Crystal & Symmetry & System & Method & Remark & Result \\
\hline
methylated amorphous SiO2 (a model of SiOCH), with 2.8 Si-CH3 and 1.4 OH per nm² & - & reaction Si(OH)(OtBu)3 → C12H27O4Si* + H* (by O-H scission, opening one of the surface's Si-O bonds; Si(OH)(OtBu)3 = tris(tert-butoxy)(hydroxy)silane), 1.45 nm² cell & HSE06-D3(BJ)//r2SCAN+rVV10 & r2SCAN+rVV10 missed its lab check on barriers; a lower path may exist; one patch of a glass that a learned potential made; the slab may have a lower form & energy barrier with respect to the adsorbed state 1.56 eV; ΔE‡ relative to the separated reactants 0.37 eV \\
interstitial F impurity at the asymmetric Σ75 grain boundary (3 -4 0)/(2 -11 10) of bcc Mo, misorientation angle 52.2° & - & site ranked 2 of 129 from the most stable by a learned potential, 0.67 solute atoms per nm² & RPBE & not checked against measurements & E$_{seg}$ relative to the most stable site in bulk Mo (negative if bound) -2.78 eV \\
N on O's site in amorphous InGaZnO4 & - & at an O site originally bonded to In at 2.06 Å, Zn at 2.16 Å, In at 2.21 Å, In at 2.24 Å, Fermi level at the conduction band minimum, against ½N2 and ½O2 & HSE06 (relaxed in HSE06) & a learned potential made the glass; not checked against measurements, and a related check on crystals missed; one site in one model & formation energy of the defect in the +1 charge state 6.41 eV; formation energy of the defect in the 0 charge state 4.81 eV \\
diamond cubic silicon & - & Ge$_{Si}$–Si$_{i}$ pair, charge +1, spin 1/2, about Cs symmetry, nucleus: Si with 6 Si at 2.41 to 2.53 Å, part of the defect and with the most spin & HSE06 hybrid DFT & this charge is never the stable one; the isotropic part lacks core polarization & smallest-magnitude principal value of the ²⁹Si hyperfine tensor -46.5 MHz; middle principal silicon-29 HFC value by magnitude -46.5 MHz; largest-magnitude principal value of the ²⁹Si hyperfine tensor -135 MHz \\
AlCl adsorbed on Cu(111) & - & 0.9 nm² cell & r2SCAN+rVV10//rev-vdW-DF2 & not checked against measurements & integral adsorption energy per adsorbate at 1.1 nm⁻² (negative if bound) -2.64 eV; integral adsorption energy per adsorbate at 6.7 nm⁻² (negative if bound) -2.80 eV; integral adsorption energy per adsorbate at 10.0 nm⁻² (negative if bound) -2.70 eV \\
HfO2 & Pca21 & Ru migration by the interstitial mechanism, path: the lowest for long-range travel along one line, charge +2 & r2SCAN meta-GGA & a rival form or path lies close; not checked against measurements & lowest principal component of the activation elastic dipole tensor, transition state minus the orientation average of the ground state (positive if the crystal expands) -17.5 eV; middle eigenvalue of ΔP = P$_{saddle}$ − ⟨P$_{ground}$ state⟩, with ⟨ ⟩ the average over orientations (positive for lattice expansion) 4.7 eV; ΔP$_{max}$, largest principal elastic dipole of the transition state after subtracting the orientation-averaged ground-state dipole (positive for dilatation of the crystal) 23.4 eV \\
CH2C(C)CH adsorbed on Ru(0001) & - & - & optB88-vdW//rev-vdW-DF2 & the same calculation in rev-vdW-DF2 missed its lab check & formation energy relative to CH$_4$(g) and H$_2$(g) 4.07 eV \\
amorphous SiO_x (x = 1.5) in a supercell of composition Si$_{44}$O$_{66}$ & - & reaction Si-O + H2O → Si-OH + H-O of one molecule with one Si-O bond, at one 1.6 Å bond picked as typical, with the attacked Si bonded to 4 O, and the leaving O to 2 Si at an angle of 156° to the bond & r2SCAN+rVV10 & not checked against measurements; the glass is a bond-switching model & E(pre-reaction complex) − E(empty glass) − E(free molecule) -0.01 eV \\